Task: estimate the LAK on r2SCAN geometries result for a hydroxyl's H at interstitial H (charge -1; with two electrons trapped on metals) in amorphous phase of InGaZnO<sub>4</sub> (3 K/ps quench) (remark: such values missed their lab check, which had only other elements; a learned potential made the glass; some sites may ionize in a larger cell; some sites aren't minima in HSE06; most sites include a lasting rearrangement of the glass; most sites are probably less stable than at charge +1).
Answer: site-averaged ²H NMR quadrupolar coupling magnitude C_Q (33 sites) 0.234 MHz, ²H nuclear quadrupole coupling constant C_Q (absolute value, minimum over 33 sites) 0.130 MHz, ²H nuclear quadrupole coupling constant C_Q (absolute value, maximum over 33 sites) 0.312 MHz, standard deviation (1σ) of the magnitude of the ²H quadrupolar coupling constant C_Q over 33 sites 0.051 MHz, ²H nuclear quadrupole coupling constant C_Q for H on O coordinated to 1 Ga and 1 Zn (mean absolute value, 4 sites) 0.215 MHz and ²H nuclear quadrupole coupling constant C_Q for H on O coordinated to 2 In and 1 Zn (mean absolute value, 4 sites) 0.239 MHz

Q: What does HSE06 on r2SCAN geometries give for an H on metal at interstitial H (charge -1) in amorphous In-Ga-Zn oxide (In:Ga:Zn = 2:1:1) (remark: such values missed their lab check, which had only other elements; a learned potential made the glass; some sites aren't minima in HSE06; some sites include a lasting rearrangement of the glass; most sites probably have a lower form)?
A: The mean magnitude of the nuclear quadrupole coupling constant C_Q of ²H over the 6 sites bonded to 1 In and 1 Ga is 0.055 MHz.